Calculated properties

C₁₂H₄N₂Se₂ (P1̄, No. 2) by r²SCAN+D3(BJ) (remark: doubtful) => mh* (harmonic average over directions) 2.999 m_0
C2N4O4S3 (C2/c) by DFT (LDA) => mh* (harmonic average over directions) 6.413 m_0
HLiTe (Pmc2₁, No. 26), +2.25% biaxial strain parallel to (100), zero out-of-plane strain by rev-vdW-DF2 => mh* (harmonic average over directions) 0.519 m_0, strain-induced change in total energy 2.602 meV/atom, average in-plane stress (σxx + σyy)/2 (tensile > 0) 0.774 GPa
CoSiTa (F4̄3m, No. 216) by DFT-PBEsol (remark: doubtful) => mh* (harmonic average over directions) 0.671 m_0
O1-NiO2 (P-3m1), +1.6% uniaxial strain along [1-100], other dimensions held by r²SCAN+rVV10 (remark: doubtful) => mh* (harmonic average over directions) 3.194 m_0
AuBiCs₂ (Cmcm, No. 63), -1.5% equibiaxial strain in (100) by GAM => mh* (harmonic average over directions) 1.292 m_0
Cd3ZnSe2Te2 (R3m) by DFT-PBEsol (remark: doubtful: the gap is so narrow that the bands may be inverted) => mh* (harmonic average over directions) 0.124 m_0
Cl₆KNaSr₂ (R3, No. 146), under uniaxial strain of +0.75% in the [112̄0] direction by DFT-r2SCAN (remark: doubtful) => mh* (harmonic average over directions) 1.710 m_0
C8H12 (C2/c), at 4 GPa by DFT (LDA) => mh* (harmonic average over directions) 4.517 m_0
C10H12N2Te4 (P-1) by r²SCAN+D3(BJ) => mh* (harmonic average over directions) 1.317 m_0
AuCs₅O₂Se (P4/mmm, No. 123) by DFT-r2SCAN (remark: doubtful) => mh* (harmonic average over directions) 1.847 m_0
Al₂O₆Te (P3̄1m, No. 162), +3% biaxial strain parallel to (112̄0), zero out-of-plane strain by DFT-PBEsol => mh* (harmonic average over directions) 0.694 m_0, strain-induced change in total energy 26.71 meV/atom, average in-plane stress (σxx + σyy)/2 (tensile > 0) 14.59 GPa
MnN₄PZn₂ (Amm2, No. 38) by DFT-HSE06 => mh* (harmonic average over directions) 0.597 m_0, maximum local spin moment 3.577 μ_B
ordered Sr₀.₅Ca₀.₅Se₂ (P4/nbm, No. 125) by DFT-r2SCAN => mh* (harmonic average over directions) 0.434 m_0, optical transition energy (median) 5.180 eV
zirconium molybdate (ZrMo₂O₈) (C2/m, No. 12) by DFT (LDA) => mh* (harmonic average over directions) 2.175 m_0
selenium monosulfide (SeS) (P1, No. 1), +2% equibiaxial strain in (001) by DFT (LDA) (remark: doubtful) => mh* (harmonic average over directions) 0.910 m_0
carbon dioxide-III (Cmce, No. 64) by LMBJ => mh* (harmonic average over directions) 5.234 m_0
Ge3STe2 (Cm) by N12 (remark: doubtful) => mh* (harmonic average over directions) 0.263 m_0
AsS₃Sb₃Te₃ (Pm, No. 6) by r²SCAN+D3(BJ) (remark: doubtful: the gap is so narrow that the bands may be inverted) => mh* (harmonic average over directions) 0.189 m_0
CdI2-type silicon disulfide by rev-vdW-DF2 => mh* (harmonic average over directions) 0.499 m_0
tetragonal zircon BVO, +1.6% biaxial strain parallel to (100), zero out-of-plane strain by DFT-PBEsol => mh* (harmonic average over directions) 0.861 m_0, strain-induced change in total energy 6.516 meV/atom, average in-plane stress (σxx + σyy)/2 (tensile > 0) 4.762 GPa
ordered NaSe₀.₅S₀.₅ (P6₃mc, No. 186), +0.8% equibiaxial strain in (101̄0) by LMBJ => mh* (harmonic average over directions) 1.482 m_0
C₁₀H₁₄N₄O₃ (P1̄, No. 2), at 2 GPa by DFT (LDA) (remark: doubtful) => mh* (harmonic average over directions) 5.718 m_0
AlKTe₂ (P4₂/m, No. 84), -1.5% equibiaxial strain in (001) by DFT-PBEsol => mh* (harmonic average over directions) 0.827 m_0, strain-induced change in total energy 1.342 meV/atom, average in-plane stress (σxx + σyy)/2 (tensile > 0) -0.222 GPa